Computed values

## InGaZnO4 (amorphous, quench rate = 270 K/ps), Zn atom (bonded to 4 O; 2.55 Å from the defect) at an O vacancy holding one H (charge -1; as H on metal; the missing O was bonded to 1 In, 1 Ga and 2 Zn; nearest metals Ga at 1.9 Å, Zn at 2.1 Å, In at 2.3 Å, Ga at 2.4 Å and Zn at 2.5 Å)
HSE06 on r²SCAN geometries results
remark: such values missed their lab check; a learned potential made the glass; metals trap two of the electrons, and in HSE06 such forms are almost never as stable as charge +1; the sign means little, as η is near 1
⁶⁷Zn quadrupole coupling constant (C_Q): -48.3 MHz

## amorphous multicomponent oxide with In, Ga and Zn cations in a mole ratio of 1:3:2, In atom (bonded to 6 O at 2.07 to 2.41 Å), no defects, quench #2
r²SCAN with semicore states results
remark: such values missed their lab check, which had only other elements; a learned potential made the glass
quadrupole coupling constant C_Q of ¹¹⁵In: -254 MHz

## GaCl3 on the wurtzite ZnO (10-10) surface, bare, molecular adsorption, coverage 0.75 nm⁻²
rev-vdW-DF2//r²SCAN+rVV10 results
remark: not checked against measurements; counts from the monomer, though the vapour can be largely dimers
adsorption energy (negative if bound): -2.63 eV

## gas-phase oxidative addition Ru(C2H5)Cp(CO) + CH4 → RuH(C2H5)(CH3)Cp(CO)
transition-state theory with Eckart tunneling on PBE0-D3(BJ)//ωB97X-D3(BJ) results
remark: the same calculation in ωB97M-V missed its lab check on rates; a lower saddle may exist; may be far slower at low pressure
log10 k_HPL at 100 °C (k in cm³/molecule/s): -23.3
log10 k_HPL at 200 °C (k in cm³/molecule/s): -21.2
log10 k_HPL at 300 °C (k in cm³/molecule/s): -19.7
log10 k_HPL at 400 °C (k in cm³/molecule/s): -18.7

## O2Si (P3121), α-quartz type, relaxed shear deformation along [0001] on (11-20)
RPBE results
remark: the indices depend on the axes' setting, which may be turned 180° about c from the usual one
shear stress (true) at 1.4% applied shear strain: 0.65 GPa
shear stress (true) at 3.5% applied shear strain: 1.58 GPa
shear stress (true) at 4.4% applied shear strain: 1.93 GPa
shear stress (true) at 5.2% applied shear strain: 2.23 GPa
shear stress (true) at 7% applied shear strain: 3.01 GPa
shear stress (true) at 7.9% applied shear strain: 3.48 GPa

## PdAl (P213)
rev-vdW-DF2 results
remark: counts from a falsely ferromagnetic state of an element
heat of formation: -0.91 eV/atom
experiment: PdAl (phase not stated): formation enthalpy = -39 kcal/mol (298 K)

## gas-phase reaction Nb(NtBu)(NEt2)3 → Nb(NtBu)H(NEt2)2 + EtN=CHMe
r²SCAN-D4//PBE0-D3(BJ) results
remark: not checked against measurements; the saddle lies below the separated products
enthalpy of activation, ΔH‡, at T = 298 K for one step: 156.8 kJ mol⁻¹

## HfN (Fm-3m), Ru migration by the vacancy mechanism, on Hf's site, paired with a vacancy of Hf
r²SCAN results
q_Bader(Ru) at the transition state: -0.20 e
m_Ru at the TS: 0.0 μB
relaxation volume at the saddle point: 5.6 Å^3
d_min(Ru-N) at the TS: 2.00 Å
d_min(Ru-Hf) at the TS: 2.57 Å

## 4H-CSi, H at the C position (H_C), 4H, C k site, +1 charge state, off-center H, free-carrier scattering neglected, defect concentration 1×10²⁰ cm⁻³
PBEsol (partly with r²SCAN force constants) + T-matrix and Boltzmann transport results
remark: the same calculation in r2SCAN missed its lab check on dopants that give free carriers; the defect's scattering is probably a little low; from a small supercell, whose images affect the defect strongly; rough, as an atom is too loosely held to be harmonic
average phonon-defect relaxation rate 1/τ at 2 THz, force-constant change only: 7.5 ns⁻¹
average phonon-defect relaxation rate 1/τ at 3 THz, force-constant change only: 270 ns⁻¹
average phonon-defect relaxation rate 1/τ at 4 THz, force-constant change only: 120 ns⁻¹
average phonon-defect relaxation rate 1/τ at 6 THz, force-constant change only: 210 ns⁻¹
average phonon-defect relaxation rate 1/τ at 8 THz, force-constant change only: 140 ns⁻¹
average phonon-defect relaxation rate 1/τ at 12 THz, force-constant change only: 110 ns⁻¹

## o-Hf0.25Zr0.75O2 (Pca2₁, polar) with 3.12% of O sites vacant and uncompensated, unstressed, one Zr24Hf8O62 SQS, uniform polarization inversion, polar → tetragonal → reversed polar
r²SCAN+rVV10 results
remark: this method missed its lab check; real films switch at far lower fields
Ec (intrinsic, max. path slope, forward): 13.0 MV/cm
intrinsic coercive field for backward switching, from the steepest slope of the energy path: 13.0 MV/cm

## molybdenum-doped SnO2 (P42/mnm) with [Mo_Sn] = 5.7×10²⁰ cm⁻³ (2.08% of that sublattice), neutral dopants on a regular lattice, r2SCAN cell of the dopant-free crystal, SOC off
r²SCAN results
remark: not checked against measurements; dopant states pin the Fermi level, so the carrier count is an estimate
Mo-projected weight of the conduction-band edge: 0.5 %
conduction-band-edge spin splitting ΔEc (minority − majority): 0.005 eV

## fluorinated α-Al2O3(0001) with 15.3 F/nm², ligand transfer F* + GeCl4 → Cl* + GeFCl3, which hands Cl to a top Al atom (originally bonded to 3 O and 3 F), surface area of 1.37 nm² per cell
rev-vdW-DF2//r²SCAN+rVV10 results
remark: not checked against measurements; a surface atom is also pulled from its site
reaction energy from the separated reactants to the adsorbed products, before desorption: 2.04 eV

## near-interface N-Si2 dangling bond in the Si3N4/Si(001) system, 3.5 Å into the amorphous Si3N4 from interface 2, total charge 0, reaction: N• + H2 → N-H + H
LC-ωPBE results
remark: one path at one site in one model; the released atom ends up bonded, not free; not checked against measurements
E(separated products) − E(separated reactants): -0.48 eV

## CH2CH2CH2C/Ir(111)
r²SCAN+rVV10//rev-vdW-DF2 results
remark: the same calculation in rev-vdW-DF2 missed its lab check
reaction energy of formation from gaseous CH4 and gaseous H2: 2.41 eV

## β-Si3N4 (0001) facet functionalized with OH at 6.0/nm² and NH at 6.0/nm², C atom (in C8H25HfN4; bonded to 3 H and N; C-N 1.44 Å; one of 6 alike) of reacted Hf(NMe2)4 (turned into C8H25HfN4 (with H from the slab, on O)), adsorbate coverage of 0.67 per nm²
PBEsol ΔSCF on r²SCAN+rVV10 geometries results
remark: its lab check passed, but had no case like this; the surface is metastable, as it has a lower form; other products may be lower
EB(C 1s) (adsorbate-free surface E_vac = 0, calibrated to one experimental line): 290.65 eV

## the (32-52) twin boundary in hcp Ru
RPBE results
remark: not checked against measurements
separation energy: 4.26 J/m2

## transfer of one nitrogen atom from adsorbed MoNF2 to the Mo/N-terminated β-Mo2N(001) surface to leave adsorbed MoF2
r²SCAN+rVV10//rev-vdW-DF2 results
remark: this method puts whole depositions too far uphill
ΔrE for separately adsorbed species: 0.10 eV

## polar orthorhombic (Pca21) HfO2 with Al on 6.25% of the cation sites and compensating vacancies on 1.56% of the O sites, polar-phase (111) in-plane lattice, ε∥ = -2%, this phase in its lowest-energy epitaxial orientation, single quasirandom Hf30Al2O63 supercell
r²SCAN+rVV10 results
remark: the best-oriented polar phase is strongly distorted
average Bader charge per Al atom: 2.59 e
average Bader charge per Hf atom: 2.73 e
average Bader charge per O atom: -1.38 e

## Al(acac)I2 adsorbed on Al/Ni-terminated NiAl(110), acac: acetylacetonate
r²SCAN+rVV10//rev-vdW-DF2 results
remark: the same calculation in rev-vdW-DF2 missed its lab check
adsorption energy E_ads (negative = bound): -1.36 eV
formation energy with Al(s), CH4(g), H2O(g), HI(g) and H2(g) as reference species: 0.51 eV

## monoclinic Ga2O3, N at the O position (N_O), charge +2, spin 1/2, on the O site with 3 Ga at a mean 1.91 Å, about C1 symmetry, nucleus: O with 1 N at 1.35 Å and 1 Ga at 1.96 Å, 1.35 Å from the atom with the most spin
HSE results
smallest-magnitude principal value of the ¹⁷O hyperfine tensor: 13.2 MHz
intermediate-magnitude principal value of the ¹⁷O hyperfine tensor: 16.2 MHz
largest-magnitude principal value of the ¹⁷O hyperfine tensor: -116 MHz
core correction A1c to the ¹⁷O Fermi-contact hyperfine coupling: 35.5 MHz

## gaseous Si(NMe2)2(OH)⁺, singlet, cation of: bis(dimethylamido)(hydroxo)silicon
ωB97X-D3(BJ) results
Hirshfeld charge of the silicon atom: 0.70 e
net Hirshfeld charge of each dimethylamido group: 0.17 e
Hirshfeld charge on the hydroxyl group: -0.03 e

## CH3C(CH)O* → CH3CCH* + O* on Mo(110)
rev-vdW-DF2 results
remark: this method missed its lab check
activation energy from the adsorbed reactant: 0.11 eV

## TiSi2 (titanium silicide) (Fddd), migration of the In interstitial, axes labelled in order of increasing length, a to c
r²SCAN results
m_In at the TS: 0.0 μB
relaxation volume at the saddle point: 31.8 Å^3
d_min(In-Si) at the TS: 2.48 Å
d_min(In-Ti) at the TS: 2.56 Å

## polar orthorhombic (Pca21) ZrO2 with Al on 6.25% of the cation sites and compensating vacancies on 1.56% of the O sites, coherently strained (111) film, -1% biaxial, disorder represented by one Zr30Al2O63 quasirandom cell, single ferroelectric domain, 1-axis long, 3-axis parallel to the fluorite-referenced polarization
r²SCAN results
remark: not checked against measurements; the polar phase is strongly distorted; functionals disagree widely
d33,f along the film normal: -11.52 pm/V

## gaseous La(acac)3, acac: acetylacetonato
PBE0-D3(BJ) results
electric dipole moment: 0.02 D
orbital energy of the HOMO: -6.42 eV
calculated HOMO-LUMO energy gap: 5.25 eV
E_ZPVE: 881.1 kJ mol⁻¹
S° at T = 298 K: 762 J/(mol K)
harmonic vibrational frequency of the most intense IR band: 1648 cm⁻¹

## amorphous multicomponent oxide with In, Ga and Zn cations in a mole ratio of 3:1:2, Zn atom (bonded to 4 O; 3.35 Å from the defect) at interstitial H (charge -1; as H on metal; nearest metals Ga at 1.6 Å, In at 2.2 Å, Zn at 3.2 Å, Zn at 3.3 Å and Zn at 3.3 Å)
r²SCAN results
remark: such values missed their lab check; a learned potential made the glass; usually not the lowest form at this charge
⁶⁷Zn quadrupole coupling constant (C_Q): 22.6 MHz
asymmetry parameter of the nuclear quadrupole interaction: 0.51

## gaseous N(CH3)3
PBE0-D3(BJ) results
dipole moment μ: 0.52 D
E(HOMO): -6.18 eV
calculated HOMO–LUMO energy gap: 6.02 eV
zero-point energy, E_ZPE: 316.0 kJ mol⁻¹
standard-state entropy at 298 K: 287 J/(mol K)

## ZnSe (zinc selenide) (F-43m), (111) coherent twin boundary, rotation twin, with 2×10²⁰ mobile holes per cubic centimetre
r²SCAN results
excess volume per unit fault area, ΔV/A: 0.014 Å

## gas-phase reaction Mo(EtCp)(CO)2(NO) → Mo(EtCp)(CO)2 + NO
a collision-limit estimate on CCSD(T)//PBE0-D3(BJ) results
remark: not checked against measurements; a ground state's spin is unsure
common logarithm of an upper bound on the high-pressure-limit rate constant in s⁻¹ at 200 °C: -19.5
common logarithm of an upper bound on the high-pressure-limit rate constant in s⁻¹ at 300 °C: -12.7
common logarithm of an upper bound on the high-pressure-limit rate constant in s⁻¹ at 400 °C: -8.0

## Mn-doped monoclinic ZrO2 (P21/c) with Mn on 9.38% of cation sites and charge-compensating vacancies on 4.69% of O sites, zero stress, one Zr29Mn3O61 special quasirandom structure (SQS)
GGA-PBEsol results
remark: not checked against measurements
⟨ε∞⟩: 5.34

## one yttrium atom on an unsupported 1H-WS2 monolayer with two neighbouring sulfur vacancies on the upper side, at the site where it settles coming from above, 79 atoms per repeat unit of the sheet
r²SCAN+rVV10 results
highest occupied eigenvalue aligned to the electrostatic vacuum potential on the atom's side: -4.84 eV
lowest unoccupied eigenvalue aligned to the electrostatic vacuum potential on the atom's side: -4.19 eV

## an isolated pair of neutral S and Br atoms, lowest electronic state found, the interaction energy over the bare nuclei's repulsion
scalar-relativistic r²SCAN results
remark: not checked against measurements
screening function φ(0.5 Å): 0.0696
screening function φ(0.6 Å): 0.0464
screening function φ(0.7 Å): 0.0324
screening function φ(0.8 Å): 0.0237
screening function φ(0.9 Å): 0.0177
screening function φ(1 Å): 0.0131